Calculated properties

Ir2 Rh1 Sc3 Sn3 in P-62m, hexagonal / DFT (r2SCAN) / volume 19 Å³/atom
Bi1 Pt1 Zr6 in Pm-3, cubic / DFT (r2SCAN) / bulk modulus 119 GPa
Mo2 Rh3 V1 in Cmmm, orthorhombic / DFT (r2SCAN) / unscreened plasma energy of free electrons 6.50 eV / least unscreened plasma energy over polarisations 6.12 eV / lowest plasmon 9.86 eV / plasmonic quality −ε1/ε2 at 633 nm 0.12 / sunlight absorbed by an opaque piece 31 % / daylight through a 10 nm film 9 %
Ga2 Mg8 Zn3 in Cmmm, orthorhombic / DFT (r2SCAN) / resistivity times mean free path along worst axis 17.0 ×10⁻¹⁶ Ω m²
C5H10Cl2CuN4 in P-1, triclinic / r²SCAN+rVV10 / formation energy -0.2 eV/atom
Cu1 Ga4 Pd1 Sc2 in Amm2, orthorhombic / DFT (r2SCAN) / field gradient Vzz (Pd) 4.36 ×10²¹ V/m² / field gradient's asymmetry (Pd) 0.51 / quadrupole coupling size (Pd) 69.5 MHz / highest NQR line (Pd) 19.9 MHz / field gradient Vzz (Cu) 1.89 ×10²¹ V/m² / field gradient's asymmetry (Cu) 0.08
Ca3 Pb1 Pt3 Tl2 in Amm2, orthorhombic / DFT (r2SCAN) / interband ε2 (0.5 eV) 51 / interband ε2 (0.75 eV) 48 / interband ε2 (1 eV) 40 / interband ε2 (1.25 eV) 25 / interband ε2 (1.5 eV) 21 / interband ε2 (2 eV) 20
Au1 Pd1 Sn1 Y1 in F-43m, cubic / DFT (r2SCAN) / reflectance (450 nm) 39 % / reflectance (550 nm) 56 % / reflectance (633 nm) 75 % / reflectance (650 nm) 77 %
LaMg5Sn2 in Immm / DFT (r2SCAN) / interband ε2 (3 eV) 15 / interband ε2 (5 eV) 3.3
TaHS2 in R3m / r²SCAN+rVV10 / mean electron effective mass 0.71 m_e
defect chalcopyrite CdGa2Se4 in I-4, tetragonal / r²SCAN+rVV10 shifted to the HSE06 gap / refractive index at long wavelengths 2.57 / electronic permittivity 6.59 / refractive index at 589 nm 2.78 / birefringence at long wavelengths 0.012 / birefringence at 589 nm 0.015 / onset of direct absorption at 1 per μm 2.48 eV; vs experiment: electronic permittivity = 6.7 (in the basal plane)
As1 Li1 S1 Se1 in Pm, monoclinic / DFT (r2SCAN) / distance to the next valence band 1.00 eV
Ba1 N1 Sn1 Sr2 in P4/mmm, tetragonal / r²SCAN+rVV10 / nearest neighbours (Sr–N) 2.64 Å / nearest neighbours (Ba–N) 2.66 Å / nearest neighbours (Ba–Sn) 3.74 Å
Br1 F6 Ge1 Tl1 in P1, triclinic / r²SCAN + SOC / valence spin splitting 24 meV / conduction spin splitting 7 meV / conduction spin splitting coefficient α 0.29 eV Å
C4 Pd1 Ti6 in Cmcm, orthorhombic / DFT (r2SCAN) / formation energy -0.9 eV/atom
C6H22N2O6P2 in P2_1/c, monoclinic / r²SCAN+rVV10 / distance to the next valence band 0.00 eV
Pd7Sn3 in C2/m / DFT (r2SCAN) / interband ε2 (0.5 eV) 50 / interband ε2 (0.75 eV) 38 / interband ε2 (1 eV) 32 / interband ε2 (1.25 eV) 28 / interband ε2 (1.5 eV) 25 / interband ε2 (2 eV) 18
Al2 C1 Co1 Nb3 in Fd-3m, cubic / DFT (r2SCAN) / electrons per atom (filled shells, Nb 4d) 4.1 / band centre from the Fermi level (filled shells, Nb 4d) -2.79 eV / electrons per atom (filled shells, Co 3d) 7.9 / band centre from the Fermi level (filled shells, Co 3d) -1.78 eV / electrons per atom (filled shells, Al 3p) 2.4 / band centre from the Fermi level (filled shells, Al 3p) -3.26 eV
Al5 Fe1 Rh6 in Cmmm, orthorhombic / DFT (r2SCAN) (remark: metallic, and in good metals electrons carry most of the heat) / bulk over shear modulus 1.92 / longitudinal sound speed 6.57 km/s / transverse sound speed 3.65 km/s / mean sound speed 4.06 km/s / Debye temperature 511 K / minimum lattice thermal conductivity 1.4 W/(m K)
Ba5In5O12 in P-1 / DFT (r2SCAN) / elastic constant (C11) 140 GPa / elastic constant (C12) 71.6 GPa / elastic constant (C13) 74.4 GPa / elastic constant (C22) 162 GPa / elastic constant (C23) 72.5 GPa / elastic constant (C33) 178 GPa
TlCeMo2O8 in P-3m1 / r²SCAN+U / distance to the next valence band of its spin 2.86 eV / distance to the valence top of the other spin 2.87 eV
Nb1 Ni4 Ru1 in F-43m, cubic / DFT (r2SCAN) / elastic constant (C11) 403 GPa / elastic constant (C12) 164 GPa / elastic constant (C44) 127 GPa
Rh5 Sc1 Zn4 in P4/mmm, tetragonal / DFT (r2SCAN) / volume 14 Å³/atom
Na4 Pu3 Rh1 S8 in R-3m, rhombohedral / DFT (r2SCAN) / sizes of spin moments (with spin-orbit coupling, Rh) 0.27 μB / sizes of spin moments (with spin-orbit coupling, Pu) 4.47 μB / net spin moment (with spin-orbit coupling) 14.54 μB per formula unit